## Ba$_{2}$MgF$_{6}$ (space group I4/mmm)
DFT-r2SCAN results
net magnetization: 0.00 μB per atom

## KDyS$_{2}$ (space group R$\bar{3}$m)
rev-vdW-DF2 results
theoretical density: 4.35 g/cm^3
signed distance to the hull of all other phases (positive above): -181 meV atom⁻¹

## Zn4TeS3 (space group P-43m)
DFT-HSE06 results
calculated energy band gap: 2.30 eV

## Li3Mn3CN2 (space group P4/nmm)
DFT-r2SCAN results
cell volume per atom: 10.2 Å3/atom

## Li$_{3}$NbO$_{4}$ (lithium orthoniobate) (space group P$\bar{3}$m1)
DFT-PBEsol results
enthalpy of formation: -2.44 eV per atom

## LiBeBO$_{3}$ (space group P1)
DFT-r2SCAN results
theoretical density: 2.63 g/cm^3
signed distance to the hull of all other phases (positive above): 57 meV atom⁻¹
atomization energy per atom: 5.99 eV per atom

## Cs$_{2}$SCl$_{6}$ (space group Fm$\bar{3}$m), no spin
DFT-r2SCAN results
cell volume per atom: 30.5 Å3/atom

## MnFe$_{2}$O$_{4}$ (manganese ferrite) (space group I2$_{1}$2$_{1}$2$_{1}$)
r²SCAN+U results
net magnetization: 0.00 μB per atom
measured: MnFe2O4 (spinel, Fd-3m): saturation moment per atom 0.657 μB

## LuPaO$_{4}$ (space group I4$_{1}$/amd)
DFT-r2SCAN results
net magnetization: 0.00 μB per atom

## Ba$_{2}$GdBiO$_{6}$ (space group R$\bar{3}$)
DFT-r2SCAN results
enthalpy of formation: -2.63 eV per atom

## RbAuCl$_{2}$ (space group C2/m)
r²SCAN+rVV10 results
theoretical density: 4.94 g/cm^3
signed distance to the hull of all other phases (positive above): 81 meV atom⁻¹
atomization energy per atom: 3.09 eV per atom

## EuHfS$_{3}$ (space group Pnma)
DFT-r2SCAN results
maximum atomic magnetic moment μ$_{max}$: 6.75 Bohr magnetons
magnetic polarization J: 0.00 T
lowest energy among non-FM spin configurations, referenced to FM: -5 meV per magnetic atom

## Cs$_{2}$CaCl$_{4}$ (space group I4/mmm)
r²SCAN0 results
calculated direct band gap: 7.62 eV
theoretical density: 2.98 g/cm^3
signed distance to the hull of all other phases (positive above): -1 meV atom⁻¹

## Nb$_{5}$Te$_{4}$ (space group I4/m)
r²SCAN+rVV10 results
enthalpy of formation: -0.46 eV per atom

## NaLu$_{2}$AuO$_{4}$ (space group P$\bar{3}$m1)
r²SCAN+rVV10 results
net magnetization: 0.00 μB per atom

## KHfIO$_{6}$ (space group P312)
DFT-r2SCAN results
theoretical density: 5.01 g/cm^3
atomization energy per atom: 4.60 eV per atom

## cubic perovskite strontium ferrate(IV)
DFT-PBE results
theoretical density: 5.61 g/cm^3
signed distance to the hull of all other phases (positive above): -14 meV atom⁻¹
atomization energy per atom: 5.17 eV per atom
total density of states (TDOS) at E$_{F}$: 0.22 per eV per atom
measured: density 5.488 g/cm³ (perovskite, from unit-cell volume)

## Sm30O44(O2) (space group C2/m)
DFT-r2SCAN results
theoretical density: 7.80 g/cm^3
signed distance to the hull of all other phases (positive above): 26 meV atom⁻¹

## NaScF4 (space group P3)
DFT-PBEsol results
net magnetization: 0.00 μB per atom

## MgSO$_{4}$ (magnesium sulfate) (space group I$\bar{4}$)
DFT-HSE06 results
enthalpy of formation: -2.02 eV per atom
measured: MgSO4 (Cmcm): formation enthalpy -2.2195 eV/atom (298 K)

## KBr$_{2}$F (space group P4/mmm)
r²SCAN+rVV10 results
cell volume per atom: 26.5 Å3/atom

## La$_{3}$HgN (space group Imma)
DFT-r2SCAN results
enthalpy of formation: -0.94 eV per atom

## CaSiB$_{2}$O$_{6}$ (space group P1)
DFT-PBE results
theoretical density: 3.00 g/cm^3
signed distance to the hull of all other phases (positive above): 90 meV atom⁻¹
atomization energy per atom: 6.42 eV per atom

## Ti2N2BrF (space group P-1)
r²SCAN+rVV10 results
modulus of elasticity in shear: 26 GPa
Young's modulus E: 67 GPa